DFT results

| crystal | space group | case | method | remark | result |
|---|---|---|---|---|---|
| 4H-SiC | P63mc | F on C's site next to vanadium (V, which isn't a vacancy) on Si's site, 4H polytype, charge +2, spin 1, on the hexagonal site of C and the quasi-cubic site of Si, about C1 symmetry, nucleus: C with 3 Si at 1.85 to 1.86 Å and 1 V at 1.99 Å, 1.99 Å from the atom with the most spin | r2SCAN on HSE06 geometries | in a test radical the isotropic part was over 25% off the all-electron value | isotropic ¹³C hyperfine coupling a -13.6 MHz; axial ¹³C hyperfine coupling b (A∥ = a + 2b) 0.21 MHz |
| diamond (C) | - | O at a substitutional site paired with N at a substitutional site, charge 0, spin 1/2, about Cs symmetry, nucleus: C with 4 C at 1.54 to 1.55 Å, 2.51 Å from the atom with the most spin, mean of 2 alike | HSE06 | - | isotropic ¹³C hyperfine coupling a 15.0 MHz; axial ¹³C hyperfine coupling b (A∥ = a + 2b) 1.45 MHz; net spin on the atom (in its Voronoi cell) 0.011 electrons; net s spin on the atom (in its PAW sphere) 0.002 electrons; net p spin on the atom (in its PAW sphere) 0.006 electrons |